Computed values

At the HISS level, N on Si's site with added H near the interface of pseudomorphic Si0.75Ge0.25 on Si(001) (3.1 Å into the Si0.75Ge0.25 from interface 1) (remark: one site in one model; not checked against measurements) shows a hydrogen binding energy (positive when bound, relative to the free atom) for a charge-conserving reaction at q = 0 of 3.03 eV, an E_bind(H) (relative to the isolated atom, ε_F at the VBM of Si₀.₇₅Ge₀.₂₅, positive if exothermic) of 2.91 eV, an energy released on binding a free H atom with the Fermi level in the middle of the Si₀.₇₅Ge₀.₂₅ band gap of 3.03 eV and a hydrogen binding energy referenced to the isolated atom in the n-type limit (Fermi energy at the CBM of Si₀.₇₅Ge₀.₂₅, positive if favorable) of 2.75 eV.
According to HSE06, nitrogen substituting for oxygen together with added hydrogen near the amorphous Al₂O₃/amorphous InGaZnO₄ interface (0.6 Å into the amorphous InGaZnO4 from interface 2) (remark: one site in one model; includes a wider rearrangement of the stack; an unsure charge correction; its depth differs with its charge; the passivant doesn't stay bonded at the defect; not checked against measurements) has a hydrogen binding energy (positive when bound, relative to the free atom) for a charge-conserving reaction at q = +5 of 3.12 eV, a hydrogen binding energy (positive when bound, relative to the free atom) for a charge-conserving reaction at q = +4 of 3.49 eV, an energy gain on capture of a free H atom (positive if bound), Fermi level at the a-InGaZnO₄ valence band maximum of 5.10 eV and a binding energy with respect to atomic H (positive = exothermic binding) at E_F = E_V + E_g/2 of amorphous InGaZnO₄ of 3.79 eV.
At the r²SCAN level, Mg on Ga's site with added H near the interface of Si3N4 on the polar faces of Al0.25Ga0.75N (3.1 Å into the Al0.25Ga0.75N from interface 1, the metal face, (0001), of Al0.25Ga0.75N against Si3N4) (remark: one site in one model; its depth differs with its charge; not checked against measurements) shows an E_bind(H) (relative to the isolated atom, ε_F at the VBM of Al₀.₂₅Ga₀.₇₅N, positive if exothermic) of 4.96 eV, an energy released on binding a free H atom with the Fermi level in the middle of the Al₀.₂₅Ga₀.₇₅N band gap of 3.51 eV and a hydrogen binding energy referenced to the isolated atom in the n-type limit (Fermi energy at the CBM of Al₀.₂₅Ga₀.₇₅N, positive if favorable) of 2.06 eV.
According to HISS, P on Si's site with added H near the interface of nitrided SiO2 on the polar faces of 4H-SiC (0.7 Å into the 4H-SiC from interface 1, the Si face, (0001), of 4H-SiC against nitrided SiO2) (remark: one site in one model; its depth differs with its charge; not checked against measurements) has a hydrogen binding energy (positive when bound, relative to the free atom) for a charge-conserving reaction at q = +1 of 1.17 eV.